First-principles data

- Sb(C4H3O6)(OH)⁻ (aq), distorted trigonal pyramidal, singlet, ligand bound by 1 alcohol O and 1 carboxyl O, protonated at alcohol O; ligand, in any protonation state: L-tartrate: ωB97M-V/SMD//B3LYP-D4 with no outer waters Wiberg bond order from Sb to the ligand's alcohol O 0.67, Wiberg index of the antimony–carboxyl oxygen bond 0.53, Sb–OH Wiberg bond index 0.79